{"compound": "WMoSr₂O₈", "space_group": "I4̄", "method": "HSE06", "remark": "doubtful: it includes the strain energy of another functional's geometry", "ΔE_mix vs. I41/a SrWO₄ and I41/a SrMoO₄ [meV per atom]": 0.152}